DFT results

CsRbBr2F2(100) surface (space group I4mm, #107) (8.3 Å thick) was studied in r2SCAN, where its calculated band-gap energy equals 1.82 eV.
Within PET-MAD-S 1.6 (machine-learned potential), Y4PtZn2Al (space group R-3m, #166) is found to have a compression modulus of 70 GPa.
Within r2SCAN, an As-for-Si substitution (As(Si)) (next to 4 Si) in ordered Si0.5Sn0.5 (space group I-4, #82) (1 in every 15 substituted) is found to have an energy of substitution of 0.79 eV.
Within LDA, V4Rh5(100) surface (space group I4/mmm, #139) (8.0 Å thick) is found to have a D(E) averaged from about 0.2 eV below to about 0.2 eV above E_F of 1.329 states/eV per atom.
An In-for-Ta substitution (In(Ta)) in tantalum disulfide (space group R-3m, #166) (25% In-doped) was studied in r2SCAN+rVV10, where its D(E) averaged from about 0.4 eV below to about 0.4 eV above E_F equals 0.338 states/eV per atom.
Within LDA, Sn2TiTe3Se3 (space group P1, #1) (remark: doubtful: it includes the strain energy of another functional's geometry) is found to have a mixing energy relative to Sn2TiSe6 and Sn2TiTe6 in the P-31m structure of -0.486 meV/atom.
A two-dimensional crystal of P2WO8 (space group P-3m1, #164) (1 ML) was studied in HSE06 (remark: doubtful: it includes the strain energy of another functional's geometry), where its formation energy from the elements equals -2.09 eV atom⁻¹.
Within r2SCAN, a Si-for-C substitution (Si(C)) in 211 MAX phase vanadium aluminum carbide (1 in every 8 substituted) is found to have a D(E) averaged from about 0.4 eV below to about 0.4 eV above E_F of 0.587 states/eV per atom.
ordered Zr0.75Ti0.25O2(100) surface (space group Cmmm, #65) (10.1 Å thick) was studied in rigid-ion Morse (force field), where its E_surf equals 2.02 J/m^2.
Within GFN1-xTB (tight binding), a neutral Nb-on-W antisite defect (Nb(W)) in TiW2NbSe8 (space group P-6m2, #187) (36-atom host supercell) (remark: doubtful: it relaxed to a cell whose proportions differ from the given one's by over 8%) is found to have a D(E) averaged from about 0.4 eV below to about 0.4 eV above E_F of 0.694 states/eV per atom.
Within r2SCAN+SOC, a neutral Ir vacancy in Ta2IrGa3 (space group P63/mmc) (36-atom cell) (remark: doubtful: the average over energy may be far from the value at the Fermi level itself, and can even change the other way) is found to have a D(E) averaged from about 0.4 eV below to about 0.4 eV above E_F of 0.465 states/eV per atom.
Within MACE-MPA-0 (machine-learned potential), Sc2MnRh3 (space group Cmmm, #65) is found to have a compression modulus of 148 GPa.
ordered YTe0.5S0.5 (space group R3m, #160) was studied in BLYP, where its calculated band-gap energy equals 0.00 eV.
Within SCAN+rVV10, CdHg4Se4Te(100) surface (space group I-4m2, #119) (4.4 Å thick) (remark: doubtful: it includes the strain energy of another functional's geometry) is found to have an E_surf of 0.24 J/m^2.
The (010) surface of Sn5BiSe6 (space group C2/m) (6.2 Å film) was studied in r2SCAN+SOC (remark: doubtful: it includes the strain energy of another functional's geometry), where its E_surf equals 0.45 J/m^2.
Within PBEsol, Pd8CuGe2 (space group Immm) is found to have an average volume per atom of 14.5 A^3/atom.
Within MGGAC, a neutral vanadium-on-Ti antisite defect in TiV3 (space group Fm-3m, #225) (32-atom host supercell) is found to have a D(E) averaged from about 0.4 eV below to about 0.4 eV above E_F of 1.674 states/eV per atom.
A neutral Ga-on-In antisite defect (Ga(In)) (site 1 of 3) in Sc2In3GaN6 (space group P3m1, #156) (36-atom supercell, elemental reference states) was studied in HSE06, where its E_form equals -0.36 eV.
Within r2SCAN-L, a Zn-for-Ge substitution (Zn(Ge)) (next to 1 Ge, 4 Hf and 4 Ta) in Hf2Ta3Ge4 (space group P21/c, #14) (1 in every 16 substituted) (remark: doubtful: it includes the strain energy of another functional's geometry) is found to have an energy of substitution of 0.16 eV.
Within r2SCAN, ordered Cd0.8Hg0.2Se(11-20) surface (space group R3m, #160) (8.6 Å thick) is found to have an ionization energy of 5.88 eV.
Within PBEsol+DMFT, W2Co3Ni3(10-10) surface (space group R32, #155) (3.9 Å thick) is found to have a maximum long-time d-shell magnetic moment in the paramagnetic phase of 1.085 μ_B, a highest instantaneous on-site magnetic moment of the d electrons of 1.694 μ_B and a quasiparticle mass enhancement of 2.176.
Within HISS, Ca2PtP(010) surface (space group Amm2, #38) (8.6 Å thick) is found to have a calculated band-gap energy of 0.00 eV.
A Cu-for-Rh substitution (Cu(Rh)) in Mg6Rh2Pt (space group P-3m1, #164) (1 in every 8 substituted) was studied in MS-PBEl (remark: doubtful: it includes the strain energy of another functional's geometry), where its energy of substitution equals 1.16 eV.
Within HSE06, zircon-type scandium arsenate(110) surface (space group I41/amd, #141) (4.8 Å thick) is found to have an EA of 3.84 eV.
Ba2MgPd4In3 (space group C222) was studied in PBEsol+DMFT, where its maximum long-time d-shell magnetic moment in the paramagnetic phase equals 0.009 μ_B and its highest instantaneous on-site magnetic moment of the d electrons equals 0.598 μ_B.
Pd substituting for Mg in MgAl2O4 (space group I41/amd) (1 in 4) was studied in r2SCAN, where its net magnetic moment of the simulation cell (spin only) equals 2 μ_B and its max. atomic spin moment m_s equals 1.303 μ_B.
A neutral Se-on-Te antisite defect (Se(Te)) (next to 1 Hf and 2 Ta) in HfTaSe2Te2 (space group P-1, #2) (24-atom host supercell) was studied in r2SCAN+D3(BJ), where its mean outward displacement of first-shell atoms from the defect site equals -0.049 Å and its maximum atomic displacement in the host lattice equals 0.054 Å.
Within HSE06, AgAl3(110) surface (space group P4/nmm, #129) (10.2 Å thick) is found to have a WF of 4.43 eV.
Within r2SCAN, Au substituting for Ag in MgLaAg2 (space group P63/mmc) (1 in 16) is found to have an energy of substitution of -1.11 eV.
Ti6Sn2O (space group P-3m1, #164) was studied in PBEsol, where its average volume per atom equals 15.6 A^3/atom.
Within PET-OMat-S (machine-learned potential), a neutral Ti-on-Co antisite defect (Ti(Co)) in Ti2CrCo (space group P4/mmm, #123) (32-atom supercell, elemental reference states) is found to have an E_form of 1.51 eV.
Within PBEsol, Pt substituting for Co (next to 6 Sc and 3 Zn) in ScCoZn (space group P31m) (1 in 9) is found to have a D(E) averaged from about 0.4 eV below to about 0.4 eV above E_F of 0.750 states/eV per atom.